DFT results

HSE06 (CP2K, on relaxed structures, arrangements: 3) predicts that the Si diffusion step along Si(0)-Si(II)-O at the Si(001)-SiO₂ boundary (structure A, entry 38, 2.34 Å Si-Si bond, 143° Si-O-Si angle) has a formation energy relative to the atom in crystalline Si of 4.26 eV.

HSE06 (CP2K, on relaxed structures) predicts that O hopping along Si⁰-Si¹⁺-O at a Si(110)/SiO2 interface, model G (entry 50: Si-Si 2.38 Å, Si-O-Si 150°) at +1.0% strain has a formation energy relative to the atom in crystalline Si of -0.9 eV.

HSE gives arsenic diffusion via Si⁰–Si²⁺–O at the -1.2% strained Si(001)/SiO₂ interface (model A, entry 32, d(Si–Si) = 2.36 Å, ∠Si–O–Si = 142°) a formation energy relative to the atom in crystalline Si of 2.67 eV, an energy change in the hop of 0.290 eV and a migration barrier of 0.66 eV.